Calculated properties

With GW (G₀W₀@PBE), we obtain for ordered Ge₀.₅Si₀.₅O₂ (space group Cmmm) ((001)-plane biaxial strain: +0.75%) a calculated smallest direct gap of 4.824 eV.
With HSE06@PBE, we obtain for Mg3Cd3Zn2O8 (space group Pmm2) a calculated smallest direct gap of 2.720 eV.
With HSE06@PBE, we obtain for Si₂CO₆ (space group C222) (P = 7.5 GPa) a calculated smallest direct gap of 8.123 eV.
Calculations on zirconium orthogermanate (space group I4̄m2) with HSE06@PBE yield a calculated smallest direct gap of 5.364 eV.